formula & case & theory & remark & lowest-formation-energy charge state across the whole amorphous In3GaZn2O8 band gap [e] \\
\hline
an O vacancy near the interface of amorphous HfO2 on amorphous In3GaZn2O8 & 4.0 Å into the amorphous In3GaZn2O8 from interface 1, at a site bonded to 3 In + 1 Zn & HSE06 hybrid DFT & one site in one model; shallow levels aren't counted; the defect moves or rebonds away from this site; a lower structure may be missing & 2 \\